* CsTlNbBr<sub>6</sub> in C2/c, #15: r²SCAN+rVV10 E<sub>f</sub> -1.22 eV atom⁻¹
* TiTa2Rh in P4mm: r²SCAN E<sub>f</sub> -0.38 eV atom⁻¹
* K<sub>8</sub>BeZr<sub>6</sub>Cl<sub>20</sub> in Fm-3m, #225: r²SCAN+rVV10 E<sub>f</sub> -2.15 eV atom⁻¹
* HgAs<sub>2</sub> in I4<sub>1</sub>22, #98: r²SCAN+rVV10 E<sub>f</sub> 0.04 eV atom⁻¹
* Sc6Ru2Bi in Immm: r²SCAN E<sub>f</sub> -0.48 eV atom⁻¹
* LiPb2PaS5 in Cmc21: r²SCAN+rVV10 E<sub>f</sub> -1.24 eV atom⁻¹
* Pd6Cu5As in Immm: r²SCAN E<sub>f</sub> -0.20 eV atom⁻¹
* TbNi3Ga2 in P6/mmm: r²SCAN E<sub>f</sub> -0.56 eV atom⁻¹
* CaRhIrAl2 in P4/nmm: r²SCAN E<sub>f</sub> -0.86 eV atom⁻¹
* Rb<sub>4</sub>U<sub>3</sub>PuSe<sub>8</sub> in R-3m, #166: r²SCAN+rVV10 E<sub>f</sub> -1.68 eV atom⁻¹
* Pt<sub>3</sub>SnSb<sub>5</sub> in P2/m, #10: r²SCAN E<sub>f</sub> -0.52 eV atom⁻¹
* Ca2GdSbO6 in Pc: r²SCAN E<sub>f</sub> -2.91 eV atom⁻¹
* Cs<sub>2</sub>KSc<sub>3</sub>F<sub>12</sub> in R-3m, #166: r²SCAN E<sub>f</sub> -3.89 eV atom⁻¹
* MgFeRhO4 in P4122: r²SCAN+U E<sub>f</sub> -1.84 eV atom⁻¹
* TiPd<sub>3</sub> in P6<sub>3</sub>/mmc, #194: r²SCAN E<sub>f</sub> -0.64 eV atom⁻¹
* Y<sub>2</sub>PdZn<sub>2</sub> in C2/m, #12: r²SCAN E<sub>f</sub> -0.58 eV atom⁻¹